Computed values

formula	symmetry	functional	remark	energy of mixing from In2AsSb and In2PSb in the I-42d structure [meV/atom]
In4AsPSb2	I-4	PBEsol+D3(BJ)	doubtful: it includes the strain energy of another functional's geometry	0.548